Calculations on Ba2Ag2Se3 (C2/m) with HSE06 hybrid DFT yield an average distance from Ba to its 11 nearest neighbors of 3.540 Å.